DFT results

compound & symmetry & functional & result \\
\hline
Ba$_3$Si$_4$ & Immm, orthorhombic & DFT-r2SCAN & ε″ (interband, 3 eV) 14; ε″ (interband, 5 eV) 6.8 \\
V$_4$AuC$_3$ & P6$_3$/mmc, hexagonal & DFT-r2SCAN & ε″ (interband, 0.5 eV) 59; ε″ (interband, 0.75 eV) 47; ε″ (interband, 1 eV) 51; ε″ (interband, 1.25 eV) 59; ε″ (interband, 1.5 eV) 55; ε″ (interband, 2 eV) 20 \\
Ag$_4$AuSn & Amm2, orthorhombic & DFT-r2SCAN & ε″ (interband, 3 eV) 6.7; ε″ (interband, 5 eV) 4.3 \\
CaMgIn & P4/nmm, tetragonal & DFT-r2SCAN & ε″ (interband, 3 eV) 7.6; ε″ (interband, 5 eV) 3.7 \\
Ni$_2$PtSe$_6$ & C2/m, monoclinic & r²SCAN+rVV10 & ε″ (interband, 3 eV) 11; ε″ (interband, 5 eV) 4.8 \\
Mg$_3$Pt$_{12}$Bi & P4/mmm, tetragonal & DFT-r2SCAN & ε″ (interband, 0.5 eV) 66; ε″ (interband, 0.75 eV) 35; ε″ (interband, 1 eV) 34; ε″ (interband, 1.25 eV) 39; ε″ (interband, 1.5 eV) 44; ε″ (interband, 2 eV) 32 \\
Nb$_2$MoB$_2$ & P4/mbm, tetragonal & DFT-r2SCAN & ε″ (interband, 0.5 eV) 55; ε″ (interband, 0.75 eV) 51; ε″ (interband, 1 eV) 48; ε″ (interband, 1.25 eV) 39; ε″ (interband, 1.5 eV) 33; ε″ (interband, 2 eV) 23 \\
Pd$_6$Zn$_2$Bi & C2/m, monoclinic & DFT-r2SCAN & ε″ (interband, 0.5 eV) 80; ε″ (interband, 0.75 eV) 59; ε″ (interband, 1 eV) 42; ε″ (interband, 1.25 eV) 34; ε″ (interband, 1.5 eV) 30; ε″ (interband, 2 eV) 19 \\
Y$_3$Ni$_4$ & Cmcm, orthorhombic & DFT-r2SCAN & ε″ (interband, 3 eV) 13; ε″ (interband, 5 eV) 5.3 \\
La$_4$Au$_2$N & I4/mmm, tetragonal & DFT-r2SCAN & ε″ (interband, 0.5 eV) 42; ε″ (interband, 0.75 eV) 23; ε″ (interband, 1 eV) 25; ε″ (interband, 1.25 eV) 18; ε″ (interband, 1.5 eV) 14; ε″ (interband, 2 eV) 17 \\
BaAu$_2$Zn$_9$ & I4$_1$/amd, tetragonal & DFT-r2SCAN & ε″ (interband, 3 eV) 14; ε″ (interband, 5 eV) 4.1 \\
Ca$_4$CuAgN$_2$ & Amm2, orthorhombic & DFT-r2SCAN & ε″ (interband, 0.5 eV) 2.0; ε″ (interband, 0.75 eV) 0.51; ε″ (interband, 1 eV) 2.4; ε″ (interband, 1.25 eV) 16; ε″ (interband, 1.5 eV) 19; ε″ (interband, 2 eV) 11 \\
LaYAu$_4$ & C2/m, monoclinic & DFT-r2SCAN & ε″ (interband, 0.5 eV) 20; ε″ (interband, 0.75 eV) 21; ε″ (interband, 1 eV) 25; ε″ (interband, 1.25 eV) 23; ε″ (interband, 1.5 eV) 17; ε″ (interband, 2 eV) 13 \\
Pd2Au2In3 & Cmmm & DFT-r2SCAN & ε″ (interband, 3 eV) 9.4; ε″ (interband, 5 eV) 6.0 \\
Ag$_3$Bi$_3$InSe$_8$ & R$\bar{3}$m, rhombohedral & r²SCAN+rVV10 & ε″ (interband, 3 eV) 24; ε″ (interband, 5 eV) 4.3 \\
Ni3RhSe4 & P-43m & DFT-r2SCAN & ε″ (interband, 0.5 eV) 60; ε″ (interband, 0.75 eV) 54; ε″ (interband, 1 eV) 42; ε″ (interband, 1.25 eV) 28; ε″ (interband, 1.5 eV) 26; ε″ (interband, 2 eV) 12 \\
CaLa$_3$Sb$_4$ & Pm$\bar{3}$m, cubic & r²SCAN+rVV10 & ε″ (interband, 0.5 eV) 19; ε″ (interband, 0.75 eV) 14; ε″ (interband, 1 eV) 11; ε″ (interband, 1.25 eV) 7.9; ε″ (interband, 1.5 eV) 6.9; ε″ (interband, 2 eV) 6.7 \\
CePu2O4 & Fd-3m & r²SCAN+U & ε″ (interband, 3 eV) 2.1; ε″ (interband, 5 eV) 1.4 \\
SrAuAs & P63/mmc & DFT-r2SCAN & ε″ (interband, 0.5 eV) 9.3; ε″ (interband, 0.75 eV) 10; ε″ (interband, 1 eV) 9.5; ε″ (interband, 1.25 eV) 7.9; ε″ (interband, 1.5 eV) 6.1; ε″ (interband, 2 eV) 8.3 \\
Ba$_2$AuSe & Cmcm, orthorhombic & r²SCAN+rVV10 & ε″ (interband, 0.5 eV) 7.4; ε″ (interband, 0.75 eV) 6.9; ε″ (interband, 1 eV) 4.6; ε″ (interband, 1.25 eV) 4.8; ε″ (interband, 1.5 eV) 3.2; ε″ (interband, 2 eV) 2.1 \\
Hf$_3$NbC$_4$ & Cmmm, orthorhombic & DFT-r2SCAN & ε″ (interband, 3 eV) 12; ε″ (interband, 5 eV) 10 \\
LiMgCd$_6$ & P$\bar{6}$m2, hexagonal & DFT-r2SCAN & ε″ (interband, 0.5 eV) 67; ε″ (interband, 0.75 eV) 56; ε″ (interband, 1 eV) 56; ε″ (interband, 1.25 eV) 77; ε″ (interband, 1.5 eV) 48; ε″ (interband, 2 eV) 18 \\
Hf$_2$ZrPt$_2$ & P4/mbm, tetragonal & DFT-r2SCAN & ε″ (interband, 0.5 eV) 78; ε″ (interband, 0.75 eV) 56; ε″ (interband, 1 eV) 47; ε″ (interband, 1.25 eV) 44; ε″ (interband, 1.5 eV) 35; ε″ (interband, 2 eV) 22 \\
CsTl$_2$Br$_4$ & Cmcm, orthorhombic & r²SCAN+rVV10 & ε″ (interband, 0.5 eV) 1.6; ε″ (interband, 0.75 eV) 4.7; ε″ (interband, 1 eV) 4.5; ε″ (interband, 1.25 eV) 1.9; ε″ (interband, 1.5 eV) 0.73; ε″ (interband, 2 eV) 2.6 \\
Hf$_3$TiPt$_4$ & Pm, monoclinic & DFT-r2SCAN & ε″ (interband, 0.5 eV) 53; ε″ (interband, 0.75 eV) 35; ε″ (interband, 1 eV) 25; ε″ (interband, 1.25 eV) 22; ε″ (interband, 1.5 eV) 22; ε″ (interband, 2 eV) 21 \\
BaSc$_2$Sn$_2$O & P4/mmm, tetragonal & DFT-r2SCAN & ε″ (interband, 0.5 eV) 11; ε″ (interband, 0.75 eV) 9.3; ε″ (interband, 1 eV) 12; ε″ (interband, 1.25 eV) 12; ε″ (interband, 1.5 eV) 11; ε″ (interband, 2 eV) 12 \\
La$_6$Mg$_{23}$Te & Fm$\bar{3}$m, cubic & DFT-r2SCAN & ε″ (interband, 0.5 eV) 75; ε″ (interband, 0.75 eV) 70; ε″ (interband, 1 eV) 51; ε″ (interband, 1.25 eV) 39; ε″ (interband, 1.5 eV) 32; ε″ (interband, 2 eV) 19 \\
Sc$_3$Ru$_4$Sn & R$\bar{3}$m, rhombohedral & DFT-r2SCAN & ε″ (interband, 3 eV) 15; ε″ (interband, 5 eV) 14 \\
Zn$_4$GaSn & F$\bar{4}$3m, cubic & DFT-r2SCAN & ε″ (interband, 3 eV) 5.4; ε″ (interband, 5 eV) 1.1 \\
La$_2$Zn$_2$Sn$_3$ & Cmcm, orthorhombic & DFT-r2SCAN & ε″ (interband, 3 eV) 18; ε″ (interband, 5 eV) 6.7 \\
La$_3$YAg$_2$ & Pmc2$_1$, orthorhombic & DFT-r2SCAN & ε″ (interband, 0.5 eV) 60; ε″ (interband, 0.75 eV) 46; ε″ (interband, 1 eV) 39; ε″ (interband, 1.25 eV) 37; ε″ (interband, 1.5 eV) 29; ε″ (interband, 2 eV) 19 \\
Ti$_6$Co$_2$Pt & Immm, orthorhombic & DFT-r2SCAN & ε″ (interband, 3 eV) 21; ε″ (interband, 5 eV) 9.4 \\